First-principles data

HISS gives an N dangling bond (backed by three Ga) near the interface of Si3N4 on the polar faces of GaN (0.8 Å into the GaN from interface 2, the N face, (000-1), of GaN against Si3N4, total charge +1, reaction: N-H + H on an anion → bare N + H2) (remark: one path at one site in one model; more than one step, with one saddle converged; a lower spin state wasn't relaxed; not checked against measurements) a ΔE of the transition state vs. lone neutral DB, free H$_{2}$ and one hole at E$_{VBM}$(GaN) of -0.46 eV.